Simulation summary

When Mg₁₀(CN₂)₉Br₂ (space group P3̄m1, No. 164) is calculated with DFT-HSE06, the calculated least direct gap is 3.61 eV. We ran DFT-HSE06 on SrPmCdF₇ (space group P1̄, No. 2) (remark: 4f levels left out) and found that its calculated least direct gap is 6.13 eV and its calculated band gap with spin-orbit coupling is 5.99 eV.